DFT results

Calculations on monoclinic Pb2IrF8 in C2/m with r2SCAN meta-GGA yield a m_h* (6° from c) of 5.5 m_0, a valence-band hole effective mass at an angle of 6° to the reciprocal axis a* of 39 m_0 and a m_h* (∥ b) of 48 m_0. With r2SCAN+SOC, we obtain for pyrochlore Mn2In2O7 a Mn orbital magnetic moment (spin quantization axis along a) of -0.014 Bohr magnetons. With r2SCAN meta-GGA, we obtain for tetragonal BaPd8As4 in I4/m a shear modulus of 26.4 GPa, a Young's modulus (Y) of 73.4 GPa, a Poisson's ratio (μ) of 0.39, a crystal density of 8.80 g cm⁻³, a bulk modulus under hydrostatic loading of 113 GPa and a universal anisotropy index (5G_V/G_R + K_V/K_R − 6) of 0.47. With r2SCAN+rVV10 shifted to the HSE06 gap, we obtain for monoclinic Na3Nd2DySe6 in C2/m (remark: 4f levels left out) a calculated optical absorption onset relative to E_g of 0.81 eV, an energy at which direct absorption first reaches 10 per micrometre of 3.43 eV, an absorption coefficient at 589 nm from direct transitions of 0.00 per μm and an ideal PCE at 0.5 μm absorber thickness (direct transitions only) of 1.6 %. Calculations on orthorhombic MgInGa6 in Pmm2 with r2SCAN meta-GGA yield an average net Bader charge per Mg atom of 1.50 e, an average net Bader charge per In atom of 0.23 e and an average net Bader charge per Ga atom of -0.29 e. With r2SCAN meta-GGA, we obtain for monoclinic Pt6BBi2 in C2/m a Bi 6p orbital occupancy per atom of 2.8 and an occupied Bi 6p band center relative to the Fermi level of -4.90 eV. With r2SCAN meta-GGA, we obtain for tetragonal U2RuPt3Si4 in P-4m2 an average net Bader charge per U atom of 1.69 e, an average net Bader charge per Ru atom of -0.76 e, an average net Bader charge per Pt atom of -2.01 e and an average net Bader charge per Si atom of 0.85 e. Calculations on tetragonal V2MnFeIr2Al2 in P-4m2 with r2SCAN meta-GGA yield a V 3d orbital occupancy per atom of 3.8, an occupied V 3d band center relative to the Fermi level of -2.83 eV, a Mn 3d orbital occupancy per atom of 6.1, an occupied Mn 3d band center relative to the Fermi level of -1.63 eV, a Fe 3d orbital occupancy per atom of 6.9 and an occupied Fe 3d band center relative to the Fermi level of -2.10 eV. With r2SCAN meta-GGA, we obtain for orthorhombic Ca4Ni3Ga in Pmm2 an interband contribution to ε_2 at 3 eV of 7.8 and an interband contribution to ε_2 at 5 eV of 2.7. With r2SCAN meta-GGA, we obtain for orthorhombic La6RuAu5 in Immm a real permittivity ε′ at 633 nm of -3.4 and an imaginary permittivity ε″ at 633 nm of 23. With r2SCAN meta-GGA, we obtain for triclinic LiAl(PO4)(OH) in P-1 a bulk elastic modulus of 116 GPa. With r2SCAN meta-GGA, we obtain for tetragonal ZrTi3Ge2 in I4mm (remark: metallic, and in good metals electrons carry most of the heat) an electronic thermal conductivity at 300 K from the Wiedemann–Franz law (PBEsol) of 18 W m-1 K-1, a bulk-to-shear modulus ratio of 1.83, a v_l of 6.09 km/s, a transverse wave speed c_T of 3.42 km/s, a mean sound velocity v_m of 3.81 km/s, a T_Debye of 438 K and a κ_ph,min of 1.1 W m-1 K-1. With r2SCAN meta-GGA, we obtain for monoclinic BaGaH5 in P2_1 a m*_DOS (electrons) of 1.2 m_0, an effective density of states for electrons at T = 300 K of 3.5e+19 cm⁻³, a gap to the next-higher conduction band of 0.53 eV, a hole effective mass m_p* of 1.1 m_0, a hole DOS effective mass of 1.1 m_0 and a VB effective density of states at 300 K of 2.7e+19 cm⁻³. Calculations on monoclinic LiGdYbS3 in C2/m with HSE06 hybrid DFT yield a calculated bandgap energy of 0.6 eV. With r2SCAN+rVV10, we obtain for triclinic Tl2SnS3 in P-1 a Tl 6s orbital occupancy per atom of 1.9, a barycentre of the filled part of the Tl 6s band referenced to the valence band edge E_v of -4.08 eV, a Tl 6p orbital occupancy per atom of 0.9, a Sn 5s orbital occupancy per atom of 1.2, a barycentre of the filled part of the Sn 5s band referenced to the valence band edge E_v of -8.38 eV and a Sn 5p orbital occupancy per atom of 2.0. Calculations on orthorhombic CaCo2B2 in Fddd with r2SCAN meta-GGA yield a L* (CIELAB colour) of 77, a color coordinate a* of -1, a colour coordinate b* of 10 and a colour coordinate C* (CIELAB) of 10. With r2SCAN meta-GGA, we obtain for monoclinic ZnSbF5 in P2_1/c a mean Bader atomic volume of zinc of 8.9 Å³, a mean Bader atomic volume of antimony of 17.9 Å³ and a mean Bader atomic volume of fluorine of 14.2 Å³. With r2SCAN+SOC, we obtain for TlBeF3 in Pnma a band gap E_g including spin-orbit coupling (r2SCAN) of 4.84 eV. With r2SCAN meta-GGA, we obtain for orthorhombic Rh5Al2As in Pbam a Rh 4d orbital occupancy per atom of 8.4, an occupied Rh 4d band center relative to the Fermi level of -2.86 eV, an Al 3p orbital occupancy per atom of 2.0, an occupied Al 3p band center relative to the Fermi level of -4.17 eV, an As 4s orbital occupancy per atom of 1.5 and an occupied As 4s band center relative to the Fermi level of -12.90 eV. With r2SCAN+rVV10, we obtain for orthorhombic Ag3NbSe2S2 in Cmm2 a bulk elastic modulus of 26 GPa. With r2SCAN meta-GGA, we obtain for trigonal CaPdSeO6 in P312 a m* of holes parallel to the (001) plane of 7.1 m_0 and a hole effective mass along c of 3.5 m_0. With r2SCAN+rVV10, we obtain for rhombohedral RbTmSeS in R3m an electron band mass of 0.51 m_0. Calculations on orthorhombic BiCr2WO8 in Cmmm with r2SCAN+U yield a bismuth 6s density of states at the Fermi energy per eV per bismuth atom of 0.21, a bismuth 6p density of states at the Fermi energy per eV per bismuth atom of 0.013, a chromium 3d density of states at the Fermi energy per eV per chromium atom of 0.070, a tungsten 5d density of states at the Fermi energy per eV per tungsten atom of 0.13 and an oxygen 2p density of states at the Fermi energy per eV per oxygen atom of 0.069. Calculations on RbWBr6 in C2/c with r2SCAN+U+rVV10 yield a distance to the convex hull of 2 meV per atom and a crystal density of 5.04 g cm⁻³.